Simulation summary

With r2SCAN, we obtain for half-Heusler TmNiSb an elastic constant C11 of 214 GPa, an elastic constant C12 of 49.6 GPa and an elastic constant C44 of 59.5 GPa.
With r2SCAN, we obtain for CaLaAl3O7 (P21) an elastic constant C44 of 77.4 GPa, an elastic constant C55 of 46.7 GPa, an elastic constant C66 of 37.9 GPa, an elastic constant C15 of 2.1 GPa, an elastic constant C25 of 5.6 GPa and an elastic constant C35 of -1.5 GPa.
With r2SCAN, we obtain for CuCdGaS₃ (#8) an elastic constant C44 of 35.1 GPa, an elastic constant C55 of 31.4 GPa, an elastic constant C66 of 18.4 GPa, an elastic constant C15 of -3.4 GPa, an elastic constant C25 of -9.0 GPa and an elastic constant C35 of 14.1 GPa.
Calculations on Mg3Al2Se6 (R3) with r²SCAN+rVV10 and r²SCAN yield an elastic constant C11 of 56.5 GPa, an elastic constant C12 of 24.7 GPa, an elastic constant C13 of 25.1 GPa, an elastic constant C33 of 78.6 GPa, an elastic constant C44 of 15.9 GPa and an elastic constant C14 of -0.2 GPa.
With r²SCAN and HSE06, we obtain for chalcomenite (CuSeO₃·2H₂O) an elastic constant C11 of 65.1 GPa, an elastic constant C12 of 47.5 GPa, an elastic constant C13 of 41.8 GPa, an elastic constant C22 of 81.7 GPa, an elastic constant C23 of 35.3 GPa and an elastic constant C33 of 53.2 GPa.
With r²SCAN+rVV10 and r²SCAN, we obtain for Zn2TeSe (P3m1) an elastic constant C11 of 95.3 GPa, an elastic constant C12 of 43.5 GPa, an elastic constant C13 of 33.0 GPa, an elastic constant C33 of 117 GPa, an elastic constant C44 of 21.5 GPa and an elastic constant C14 of -1.0 GPa.
Calculations on Ag2SnTeS2 (Imm2) with r²SCAN+rVV10 and r²SCAN yield an elastic constant C44 of 18.0 GPa, an elastic constant C55 of 12.7 GPa and an elastic constant C66 of 4.7 GPa.
With r2SCAN, we obtain for AgInGeS₄ (#82) an elastic constant C11 of 50.6 GPa, an elastic constant C12 of 25.1 GPa, an elastic constant C13 of 28.6 GPa, an elastic constant C33 of 49.9 GPa, an elastic constant C44 of 25.1 GPa and an elastic constant C66 of 28.1 GPa.
With r2SCAN, we obtain for ZnGaAlF6 (P312) an elastic constant C11 of 96.5 GPa, an elastic constant C12 of 58.2 GPa, an elastic constant C13 of 27.8 GPa, an elastic constant C33 of 42.2 GPa, an elastic constant C44 of 10.0 GPa and an elastic constant C15 of 3.9 GPa.
Calculations on ordered AgAlSe₁.₅S₀.₅ (#5) with r2SCAN yield an elastic constant C11 of 86.4 GPa, an elastic constant C12 of 54.4 GPa, an elastic constant C13 of 43.2 GPa, an elastic constant C22 of 83.0 GPa, an elastic constant C23 of 49.9 GPa and an elastic constant C33 of 68.2 GPa.
Calculations on Bi₃FeO₇ (#4) with r²SCAN+U and PBEsol+U yield an elastic constant C11 of 165 GPa, an elastic constant C12 of 85.5 GPa, an elastic constant C13 of 73.9 GPa, an elastic constant C22 of 175 GPa, an elastic constant C23 of 66.2 GPa and an elastic constant C33 of 140 GPa.
With r2SCAN, we obtain for ZnTi(SO₄)₃ (#161) an elastic constant C11 of 96.5 GPa, an elastic constant C12 of 29.7 GPa, an elastic constant C13 of 77.4 GPa, an elastic constant C33 of 148 GPa, an elastic constant C44 of 55.4 GPa and an elastic constant C14 of -13.3 GPa.
With r2SCAN, we obtain for SrCaLaSbO₆ (#7) an elastic constant C44 of 73.5 GPa, an elastic constant C55 of 63.3 GPa, an elastic constant C66 of 70.7 GPa, an elastic constant C15 of -1.1 GPa, an elastic constant C25 of 10.8 GPa and an elastic constant C35 of -14.1 GPa.
With r²SCAN+rVV10 and r²SCAN, we obtain for Y4AgBiS8 (R3m) an elastic constant C11 of 90.0 GPa, an elastic constant C12 of 49.8 GPa, an elastic constant C13 of 49.1 GPa, an elastic constant C33 of 98.1 GPa, an elastic constant C44 of 13.5 GPa and an elastic constant C14 of 4.3 GPa.
With r²SCAN+rVV10 and r²SCAN, we obtain for BaS3 (P21212) an elastic constant C11 of 65.2 GPa, an elastic constant C12 of 19.3 GPa, an elastic constant C13 of 16.2 GPa, an elastic constant C22 of 73.9 GPa, an elastic constant C23 of 17.1 GPa and an elastic constant C33 of 74.7 GPa.
Calculations on CdP2 (I4122) with r2SCAN yield an elastic constant C11 of 64.7 GPa, an elastic constant C12 of 45.6 GPa, an elastic constant C13 of 37.8 GPa, an elastic constant C33 of 115 GPa, an elastic constant C44 of 41.4 GPa and an elastic constant C66 of 42.4 GPa.